Crystal & Case & Functional & Remark & Eel(S = 0) − Eel(S = 1) [eV] \\
\hline
gaseous MoF3⁺ & triplet, cation of: molybdenum trifluoride & PBE0-D3(BJ)//ωB97X-D3(BJ) & the singlet is spin-contaminated, so the true gap is probably about twice this & 0.32 \\
gaseous Mo(NtBu)2 & name: bis(tert-butylimido)molybdenum & ωB97M-V//ωB97X-D3(BJ) & the singlet is spin-contaminated, so the true gap may differ much; a ground state's spin is unsure & 0.03 \\
gaseous NbI4⁻ & triplet, anion of: niobium tetraiodide & PBE0-D3(BJ)//ωB97X-D3(BJ) & the singlet is spin-contaminated, so the true gap is probably about twice this & 0.36 \\
gaseous MoSF2 & name: difluorosulfidomolybdenum & B2GP-PLYP-D3(BJ)//ωB97X-D3(BJ) & the singlet is spin-contaminated, so the true gap may differ much; spin-contaminated & 0.05 \\
gaseous WOF⁺ & triplet, cation of: fluorooxotungsten & ωB97M-V//ωB97X-D3(BJ) & the singlet is spin-contaminated, so the true gap is probably about twice this & 0.28 \\
gaseous Rh(CO)(N2)⁺ & triplet, cation of: carbonyl(dinitrogen)rhodium & B2GP-PLYP-D3(BJ)//ωB97X-D3(BJ) & the singlet is spin-contaminated, so the true gap may differ much & 0.24 \\
gaseous Ir(OAc) & name: (acetato)iridium & PBE0-D3(BJ)//ωB97X-D3(BJ) & the singlet is spin-contaminated, so the true gap may differ much; a ground state's spin is unsure & 0.04 \\
gaseous IrOF4⁻ & triplet, anion of: tetrafluorooxoiridium & B2GP-PLYP-D3(BJ)//ωB97X-D3(BJ) & the singlet is spin-contaminated, so the true gap is probably about twice this & 0.27 \\
gaseous RuF5⁺ & triplet, cation of: ruthenium pentafluoride & B2GP-PLYP-D3(BJ)//ωB97X-D3(BJ) & the singlet is spin-contaminated, so the true gap is probably about twice this & 0.26 \\
gaseous MoFCl3 & name: trichlorofluoromolybdenum & ωB97M-V//ωB97X-D3(BJ) & the singlet is spin-contaminated, so the true gap is probably about twice this & 0.33 \\
gaseous MoOF⁺ & triplet, cation of: fluorooxomolybdenum & ωB97M-V//ωB97X-D3(BJ) & the singlet is spin-contaminated, so the true gap is probably about twice this & 0.35 \\
gaseous PdH2 & name: palladium dihydride & ωB97M-V//ωB97X-D3(BJ) & the singlet is spin-contaminated, so the true gap may differ much; a species has a lower, rearranged form & 0.27 \\
gaseous BiBr2⁻ & triplet, anion of: bismuth dibromide & B2GP-PLYP-D3(BJ)//ωB97X-D3(BJ) & - & 0.24 \\
gaseous C2F3⁺ & triplet, cation of: trifluorovinyl radical & B2GP-PLYP-D3(BJ)//ωB97X-D3(BJ) & a ground state's spin is unsure & 0.18 \\
gaseous Rh(CO)(NH3)⁺ & triplet, cation of: ammine(carbonyl)rhodium & B2GP-PLYP-D3(BJ)//ωB97X-D3(BJ) & the singlet is spin-contaminated, so the true gap may differ much; a ground state's spin is unsure & 0.21 \\
gaseous Ta(SH) & name: (sulfanyl)tantalum & B2GP-PLYP-D3(BJ)//ωB97X-D3(BJ) & the singlet is spin-contaminated, so the true gap is probably about twice this; a ground state's spin is unsure; spin-contaminated & 0.32 \\
gaseous WOBr3⁻ & triplet, anion of: tribromooxotungsten & r²SCAN-D4//ωB97X-D3(BJ) & the singlet is spin-contaminated, so the true gap is probably about twice this & 0.17 \\
gaseous ReCl4⁺ & triplet, cation of: rhenium tetrachloride & B2GP-PLYP-D3(BJ)//ωB97X-D3(BJ) & the singlet is spin-contaminated, so the true gap is probably about twice this & 0.26 \\
gaseous TiF(OH) & name: fluoro(hydroxo)titanium & ωB97M-V//ωB97X-D3(BJ) & the singlet is spin-contaminated, so the true gap is probably about twice this & 0.32 \\
gaseous HfCp2H⁻ & triplet, anion of: bis(cyclopentadienyl)hydridohafnium & ωB97M-V//ωB97X-D3(BJ) & a ground state's spin is unsure; more diffuse functions might bind the anion more & 0.01 \\
gaseous RhHCl⁻ & triplet, anion of: chlorohydridorhodium & B2GP-PLYP-D3(BJ)//ωB97X-D3(BJ) & the singlet is spin-contaminated, so the true gap is probably about twice this & 0.34 \\
gaseous HfH⁻ & triplet, anion of: hafnium monohydride & r²SCAN-D4//ωB97X-D3(BJ) & the singlet is spin-contaminated, so the true gap is probably about twice this & 0.14 \\
gaseous WOBr2 & name: dibromooxotungsten & ωB97M-V//ωB97X-D3(BJ) & the singlet is spin-contaminated, so the true gap may differ much; a ground state's spin is unsure & 0.08 \\
gaseous MoCl(PMe3)2⁻ & triplet, anion of: chlorobis(trimethylphosphine)molybdenum & ωB97M-V//ωB97X-D3(BJ) & the singlet is spin-contaminated, so the true gap is probably about twice this & 0.23 \\
gaseous WSF⁺ & triplet, cation of: fluorosulfidotungsten & PBE0-D3(BJ)//ωB97X-D3(BJ) & the singlet is spin-contaminated, so the true gap is probably about twice this & 0.32 \\
gaseous As(CF3) & name: (trifluoromethyl)arsenic & B2GP-PLYP-D3(BJ)//ωB97X-D3(BJ) & the singlet is spin-contaminated, so the true gap is probably about twice this & 0.36 \\
gaseous Si(NSi2H6)⁻ & triplet, anion of: (disilylamido)silicon & ωB97M-V//ωB97X-D3(BJ) & the singlet is spin-contaminated, so the true gap is probably about twice this & 0.18 \\
gaseous TiCpMe & name: (cyclopentadienyl)(methyl)titanium & ωB97M-V//ωB97X-D3(BJ) & the singlet is spin-contaminated, so the true gap is probably about twice this & 0.30 \\
gaseous Ta(OH)2⁻ & triplet, anion of: dihydroxotantalum & ωB97M-V//ωB97X-D3(BJ) & the singlet is spin-contaminated, so the true gap is probably about twice this & 0.36 \\
gaseous TiBr⁺ & triplet, cation of: titanium monobromide & B2GP-PLYP-D3(BJ)//ωB97X-D3(BJ) & the singlet is spin-contaminated, so the true gap is probably about twice this & 0.42 \\
gaseous Ir(OMe) & name: methoxoiridium & ωB97M-V//ωB97X-D3(BJ) & the singlet is spin-contaminated, so the true gap is probably about twice this & 0.29 \\
gaseous TiCl2(OEt)⁻ & triplet, anion of: dichloro(ethoxo)titanium & B2GP-PLYP-D3(BJ)//ωB97X-D3(BJ) & the singlet is spin-contaminated, so the true gap may differ much & 0.26 \\